DFT results

Within ωB97M-V/SMD//B3LYP-D4, the second intermediate in the aqueous cleavage of the Si-N bond of Si(OH)3-N(SiH3)2 (a cluster model of silicon nitride) by H2O2 (keeping its O-O bond) (3 further explicit waters, etchant at 1 mol/L, associative path; at this point: adduct) is found to have a Wiberg bond order (WBO) of the silicon–nitrogen bond to the leaving group of 0.37, an intrinsic atomic orbital (IAO) charge on the Si center of 1.84 e and an IAO partial charge of the leaving nitrogen atom of -1.10 e.
the first transition state in the aqueous cleavage of the Si-N bond of SiF3-N(SiH3)2 (a cluster model of silicon nitride) by water (helped by acetic acid) (3 further explicit waters, etchant at 1 mol/L, associative path; at this point: Si-O forms) was studied in ωB97M-V/SMD//B3LYP-D4, where its Wiberg bond order (WBO) of the silicon–nitrogen bond to the leaving group equals 0.81, its intrinsic atomic orbital (IAO) charge on the Si center equals 2.01 e, its IAO partial charge of the leaving nitrogen atom equals -1.35 e and its Si-O WBO (bond being formed) equals 0.20.
Within ωB97M-V/SMD//B3LYP-D4, the third TS of aqueous Si–N bond scission by H3PO4 in SiF3-NHSi(NH2)3 (a molecular model of silicon nitride) (3 further explicit waters, etchant at 1 mol/L, associative path; at this point: Si-N breaks) is found to have a Wiberg bond order (WBO) of the silicon–nitrogen bond to the leaving group of 0.10, an intrinsic atomic orbital (IAO) charge on the Si center of 2.10 e and an IAO partial charge of the leaving nitrogen atom of -1.02 e.
the second intermediate in the aqueous cleavage of the Si-N bond of Si(CH3)(NH2)2-NHSiH3 (a cluster model of SiCN) by two HF (3 further explicit waters, etchant at 1 mol/L, its parts already together, associative path; at this point: adduct) was studied in ωB97M-V/SMD//B3LYP-D4, where its Wiberg bond order (WBO) of the silicon–nitrogen bond to the leaving group equals 0.83, its intrinsic atomic orbital (IAO) charge on the Si center equals 1.72 e, its IAO partial charge of the leaving nitrogen atom equals -1.16 e and its Wiberg bond index of the newly formed Si–F bond equals 0.46.
Within ωB97M-V/SMD//B3LYP-D4, the second transition state for Si-N bond cleavage in the silicon nitride cluster model SiF3-NHSiH3 by HF in water (6 further explicit waters, etchant at 1 mol/L, associative path; at this point: H transfer) is found to have a Wiberg bond order (WBO) of the silicon–nitrogen bond to the leaving group of 0.63, an intrinsic atomic orbital (IAO) charge on the Si center of 2.03 e and an IAO partial charge of the leaving nitrogen atom of -1.08 e.
Within ωB97M-V/SMD//B3LYP-D4, the second transition state in the aqueous cleavage of the Si-N bond of Si(NHSiH3)2(NH2)-NH2 (a silicon nitride cluster model) by HF with H3PO4 (3 further explicit waters, etchant at 1 mol/L, its parts already together, associative path; at this point: Si-N breaks) is found to have a Wiberg bond order (WBO) of the silicon–nitrogen bond to the leaving group of 0.04, an intrinsic atomic orbital (IAO) charge on the Si center of 1.89 e and an IAO partial charge of the leaving nitrogen atom of -0.87 e.
the second transition state in the aqueous cleavage of the Si-N bond of SiF3-N(SiH3)2 (a cluster model of silicon nitride) by H2O2 (keeping its O-O bond) (3 further explicit waters, etchant at 1 mol/L, associative path; at this point: H transfer) was studied in ωB97M-V/SMD//B3LYP-D4, where its Wiberg bond order (WBO) of the silicon–nitrogen bond to the leaving group equals 0.77, its intrinsic atomic orbital (IAO) charge on the Si center equals 1.99 e and its IAO partial charge of the leaving nitrogen atom equals -1.33 e.
Within ωB97M-V/SMD//B3LYP-D4, the first transition state in the aqueous cleavage of the Si-N bond of Si(NH2)(OH)2-N(SiH3)2 (a cluster model of silicon nitride) by F⁻ with NH4⁺ (3 further explicit waters, etchant at 1 mol/L, its parts already together, associative path; at this point: Si-F forms and H transfer) is found to have a Wiberg bond order (WBO) of the silicon–nitrogen bond to the leaving group of 0.68, an intrinsic atomic orbital (IAO) charge on the Si center of 1.80 e, an IAO partial charge of the leaving nitrogen atom of -1.34 e and a Si-F WBO (bond being formed) of 0.20.